Calculations on the lead manganese telluride PbMnTe₂ (#12) (on the lattice of CaMnTe2) with DFT (PBE) yield a maximum spin magnetic moment on a single atom of 4.154 μB.
With PET-MAD-S 1.6 (machine-learned potential), we obtain for the indium gallium nitride In₂GaN₃ (#156) a B_0 of 149 GPa.